{"formula": "trigonal SnGe3", "sg": "#156", "case": "biaxially strained by +1.5% in the (11-20) plane, cell otherwise fixed", "xc": "GFN1-xTB (tight binding)", "strain energy E_s [meV/atom]": 5.459, "avg. in-plane stress (+ = tension) [GPa]": 2.148}
{"formula": "TaNbV2N4", "sg": "Pmm2", "case": "+1% biaxial strain in the (001) plane", "xc": "PBE", "strain energy E_s [meV/atom]": 4.393, "avg. in-plane stress (+ = tension) [GPa]": 7.123}
{"formula": "cubic spinel ZnIn2O4", "case": "biaxially strained by +1% in the (001) plane", "xc": "MACE-MPA-0 (machine-learned potential)", "strain energy E_s [meV/atom]": 1.491, "avg. in-plane stress (+ = tension) [GPa]": 1.797}
{"formula": "rhombohedral Hf3MoC4", "sg": "#166", "case": "biaxially strained by +0.75% in the (0001) plane", "xc": "PET-MAD-S 1.6 (machine-learned potential)", "strain energy E_s [meV/atom]": 2.179, "avg. in-plane stress (+ = tension) [GPa]": 3.890}
{"formula": "rhombohedral Sc2RuBiO6", "sg": "#146", "case": "biaxially strained by +0.75% in the (0001) plane", "xc": "MACE-MPA-0 (machine-learned potential)", "strain energy E_s [meV/atom]": 0.825, "avg. in-plane stress (+ = tension) [GPa]": 1.382}
{"formula": "rhombohedral Sb4SeTe5", "sg": "#166", "case": "biaxially strained by -0.75% in the (001) plane", "xc": "PET-OMat-S+D3(BJ) (machine-learned potential)", "strain energy E_s [meV/atom]": 0.033, "avg. in-plane stress (+ = tension) [GPa]": -0.073}
{"formula": "α-Si3N4", "sg": "P31c", "case": "-1.2% biaxial strain in the (0001) plane", "xc": "GFN1-xTB (tight binding)", "strain energy E_s [meV/atom]": 3.633, "avg. in-plane stress (+ = tension) [GPa]": -4.262}
{"formula": "CuPt-ordered InGaAs2", "case": "biaxially strained by -1.5% in the (0001) plane, cell otherwise fixed", "xc": "PBE", "strain energy E_s [meV/atom]": 5.119, "avg. in-plane stress (+ = tension) [GPa]": -2.066}
{"formula": "trigonal SiGe11", "sg": "#156", "case": "uniaxial [11-20] strain of -0.75%", "xc": "PBE", "strain energy E_s [meV/atom]": 0.515, "stress along the uniaxial loading direction (positive for tension) [GPa]": -0.939}
{"formula": "monoclinic Zn2As2O7", "sg": "#12", "case": "biaxially strained by +2% in the (010) plane", "xc": "PET-OMat-S (machine-learned potential)", "strain energy E_s [meV/atom]": 4.561, "avg. in-plane stress (+ = tension) [GPa]": 2.909}
{"formula": "tetragonal Sr2HfSnO6", "sg": "#87", "case": "biaxially strained by -0.5% in the (001) plane", "xc": "PBEsol", "strain energy E_s [meV/atom]": 0.732, "avg. in-plane stress (+ = tension) [GPa]": -1.508}
{"formula": "orthorhombic ScTaO4", "sg": "#30", "case": "uniaxial [001] strain of -0.8%", "xc": "PBEsol", "strain energy E_s [meV/atom]": 0.395, "stress along the uniaxial loading direction (positive for tension) [GPa]": -1.392}